With r2SCAN+rVV10, we obtain for the reaction Zr-O + NH3 → Zr-NH2 + H-O of one molecule with one Zr-O bond in Zr$_{2}$Al$_{2}$O$_{7}$ glass (at one 2.17 Å bond picked as typical, with the attacked Zr bonded to 7 O, and the leaving O to 1 Al and 2 Zr at angles of 97° and 107° to the bond, with the molecule beside it, before it reacts) (remark: a learned potential made the glass; other bonds change too) a Bader charge on Zr at the site of attack of 2.66 e, a Bader charge of the leaving oxygen of -1.41 e, a net Bader charge on the reacting molecule's N of -1.28 e and a transferred-H Bader charge of 0.43 e.